Simulation summary

r2SCAN+U gives NaLi2PuCl8 (P-1) a ⟨V$_{Bader}$⟩(Na) of 9.8 Å3, a ⟨V$_{Bader}$⟩(Li) of 3.8 Å3, a ⟨V$_{Bader}$⟩(Pu) of 16.8 Å3 and a ⟨V$_{Bader}$⟩(Cl) of 35.4 Å3.
r2SCAN meta-GGA gives BaPtAg (P$\bar{6}$m2, no. 187) an interband contribution to ε$_{2}$ at 3 eV of 11 and an interband contribution to ε$_{2}$ at 5 eV of 4.1.